Simulation summary

formula  symmetry  case  method  remark  substitution energy [eV]
RbK₂Mn₂F₇  I4/mmm, tetragonal  substitutional Fe on the Mn site, 1/4 substitution  SCAN+rVV10  not the ground state; doubtful: it includes the strain energy of another functional's geometry  1.42
Ta2NbWS8  P3m1  Sb substituting for Ta (site 2 of 2), 1 in 6  HSE06  doubtful: it includes the strain energy of another functional's geometry  5.25
LaSc₂Ga₂  I4/mmm, tetragonal  substitutional Ta on the Sc site, 1/10 substitution  r2SCAN  -  1.21
Sc₅SeS₄  R3̄m, rhombohedral  substitutional Br on the Se site, 1/4 substitution  r2SCAN+SOC  doubtful: it includes the strain energy of another functional's geometry  1.30
Mg3Y4Ga  P4/mmm  Ag substituting for Mg (next to 6 Mg and 8 Y), 1 in 12  optB88-vdW  doubtful: it includes the strain energy of another functional's geometry  -0.32
angelellite (Fe4As2O11)  P-1  Sn substituting for Fe (site 2 of 2), 1 in 8  HSE06  not the ground state; doubtful: it includes the strain energy of another functional's geometry  0.94
MgHg₂ZnTe₄  P3m1, trigonal  substitutional Au on the Zn site, 1/4 substitution  SCAN  doubtful: it includes the strain energy of another functional's geometry  1.01
CaTiF6  C2/m  Sr substituting for Ca, 1 in 4  WC  doubtful: it relaxed to a cell whose proportions differ from the given one's by over 8%  -0.62